DFT results

Compound  Space group  System  experimental value  Method  Remark  Result
rock-salt calcium selenide  #225  -  -  the study of doping limits (r2SCAN, against HSE06's band edges)  -  lowest Fermi level attainable by p-type doping, referenced to the VBM -0.55 eV; depth of the n-type pinning level below the bottom of the conduction band -1.19 eV; larger of the n-type and p-type doping limits -0.55 eV
wurtzite HgS  P63mc  -  HgS (α (cinnabar), P3121): formation enthalpy -58.2 kJ/mol (298 K)  r2SCAN+rVV10  -  formation energy from the elements -0.2 eV per atom
C14 Be2Mo  -  -  -  DFT-r2SCAN  -  magnetization M 0.0 Bohr magnetons per atom
Cs2Ir3Sb3  P63/mcm  face: (0 0 1)  -  r2SCAN+rVV10  with most of the surface rearranged  average surface energy of the equilibrium crystal shape 0.45 J/m^2; Wulff area fraction of the main facet family 75 %; flatness of the equilibrium crystal shape 1.9; elongation of the equilibrium morphology 1; sphericity of the equilibrium crystal shape 0.85; nanoparticle formation energy (size 5 nm) 0.030 eV per atom